{"formula": "HfZr6RuN8", "sg": "P2/m", "xc": "DFT (PBEsol)", "average distance from the Ru site to its 6 nearest neighbors [Å]": 2.211}
{"formula": "LaSi₆", "sg": "Cmcm", "xc": "PET-OMat-S (machine-learned potential)", "B_0 [GPa]": 82}
{"formula": "ZrMoN₂", "sg": "P6̄m2", "case": "ε_biax = +2% in the (101̄0) plane", "xc": "r2SCAN+rVV10", "remark": "doubtful", "mean magnitude of the group velocity on the Fermi surface [10⁵ m/s]": 2.540}
{"formula": "RbKDy₂S₄", "sg": "C2/m", "case": "ε_biax = -3% in the (001) plane", "xc": "hybrid DFT (HSE06)", "largest local spin magnetic moment μ_spin [Bohr magnetons]": 4.991}
{"formula": "Au3Ag2Cu2In2", "sg": "P3m1", "xc": "MACE-MPA-0 (machine-learned potential)", "C11 [GPa]": 137.3, "C12 [GPa]": 94.71, "C13 [GPa]": 72.55, "C33 [GPa]": 140.1, "C44 [GPa]": 7.22}
{"formula": "vanadium ditelluride", "case": "freestanding sheet", "xc": "hybrid DFT (HSE06)", "total magnetic moment per atom [μB/atom]": 0.45}
{"formula": "tin nitride", "sg": "P31c", "xc": "DFT (LDA)", "remark": "doubtful", "hole eff. mass (directional harmonic avg.) [m0]": 1.480}
{"formula": "Ti₃VS₅Se₃", "sg": "P3m1", "xc": "PBE+D3(BJ)", "total magnetic moment per atom [μB/atom]": 0.07}